Computed values

| Formula | Space group | System | Method | Remark | Result | experiment |
|---|---|---|---|---|---|---|
| Ti3Co2Cu | P-3m1 | - | LDA | - | density of states within about 0.2 eV of the Fermi level 1.206 states/eV per atom; largest spin moment on one atom 0.000 μB | - |
| Ba2TiFeO6 | Fm-3m, cubic | V(Ti)^{×} defect, 40-atom supercell | HSEsol | - | net spin moment of the cell 12.43 μB; largest spin moment on one atom 3.016 μB | - |
| Ba2RhPdGa | P4/nmm | - | HSE06 | doubtful: it includes the strain energy of another functional's geometry | formation energy -0.67 eV per atom | - |
| SnS | P4/nmm | (001) surface, 11.5 Å film | MVS | - | ionization energy 4.70 eV | SnS (Pnma): ionisation energy 4.71 eV (single crystal, 300 K, XPS) |
| Sr2CuS3 | Immm | - | MACE-MPA-0 (machine-learned potential) | - | volume 24.2 Å³ per atom | - |
| Rb2AgNbS4(010) surface | Fddd, orthorhombic | 16.9 Å thick layer | rev-vdW-DF2 | doubtful: it includes the strain energy of another functional's geometry | surface energy 0.30 J/m² | - |
| Fe8Si | I4/mmm | (101) surface, 9.3 Å film | vdW-DF-cx | - | magnetic moment 2.04 μB per atom | - |
| CdZn5Se3Te3 | Cm, monoclinic | Sb(Se) defect (site 2 of 3), 1-in-9 replacement | r2SCAN | - | lattice constant a 15.68 Å; lattice constant b 4.241 Å; lattice constant c 10.09 Å; mean distance from the doped site to its 4 nearest neighbours 2.660 Å; change in volume per atom 1.185 % | - |
| SiS | Cmc21 | - | rVV10 | - | volume 22.4 Å³ per atom | - |
| Ru2CoNiAl4 | I4/mmm, tetragonal | - | SevenNet-l3i5 (machine-learned potential) | - | formation energy -0.67 eV per atom | - |
| YbBr2 | Pbcn, orthorhombic | Lu(Yb) defect, 1-in-8 replacement | OFR2 | doubtful: a missing or small moment may come from starting with too little spin, or none | substitution energy 3.10 eV | - |
| Sr4SbAsBr2 | I-4m2, tetragonal | - | vdW-DF2 | - | electron effective mass 0.19 electron masses | - |
| SrCa3Zn | Cm, monoclinic | - | r2SCAN | - | volume 38.5 Å³ per atom | - |
| AlVO4(110) surface | Cmcm, orthorhombic | 9.1 Å thick layer | WC | - | electron affinity 6.55 eV | - |
| PdSe2 | - | thin (11-20)-oriented layer, roughly 8 Å in thickness, outermost Pd sites occupied by Pt | HSE06 | - | density of states within about 0.2 eV of the Fermi level 0.520 states/eV per atom | - |
| Na4AuCoO5 | Cmcm, orthorhombic | V(Au)^{×} defect, 44-atom supercell | r2SCAN | doubtful | net spin moment of the cell 17 μB | - |
| Ta2CS2 | - | 2D sheet | r2SCAN+D3(BJ)-ATM | - | work function 5.48 eV | - |
| Rb6Zn3PTe5 | P-1 | far pair | r2SCAN | - | net spin moment of the cell 2 μB; largest spin moment on one atom 0.447 μB; interaction energy of the pair (negative for attraction) 0.018 eV | - |
| Ba2Zr6O13 | C2/m | neutral Ba vacancy, 42-atom cell, from the pure elements | PBEsol | - | formation energy 1.42 eV | - |
| Cd2HgZn3S6 | P3m1, trigonal | Sb(S) defect (next to 1 Hg and 3 Zn), 1-in-18 replacement | RS-DDH | doubtful: a missing or small moment may come from starting with too little spin, or none | net spin moment of the cell 0.000 μB; largest spin moment on one atom 0.000 μB | - |
| ScZrRuAg(110) surface | P4mm, tetragonal | 4.5 Å thick layer | HSEsol+SOC | - | density of states within about 0.2 eV of the Fermi level 0.522 states/eV per atom | - |
| MgSc2Hf | P4/mmm, tetragonal | V(Sc)^{×} defect, 48-atom supercell | HSEsol | - | density of states within about 0.4 eV of the Fermi level 0.714 states/eV per atom | - |
| SmVO3 | Pnma | - | HSEsol | - | magnetic moment 1.40 μB per atom | - |
| LaFeAl2O6 | R3, rhombohedral | F(O) defect (site 1 of 2), dopant: F, 16.7% | PBEsol | not the ground state | net spin moment of the cell 4 μB; largest spin moment on one atom 3.326 μB | - |